Simulation summary

Task: estimate the B3LYP-D4/C-PCM with no outer waters result for aqueous [Ca(SO4)(OH)(H2O)5]⁻ (distorted pentagonal bipyramidal, singlet, ligand bound by 1 sulfuryl O; ligand, in any protonation state: sulfate).
Answer: bond length from Ca to the ligand's sulfuryl O 2.347 Å, shortest bond length from Ca to water 2.400 Å, longest bond length from Ca to water 2.521 Å and bond length from Ca to hydroxide 2.417 Å